{"compound": "GeSi5N8", "space_group": "Pm", "system": "biaxial ε_∥ = +3%, (010) plane", "method": "DFT (PBEsol)", "longest Ge bond length in the first coordination shell [Å]": 1.875, "strain component in the direction normal to (010) [%]": -1.094}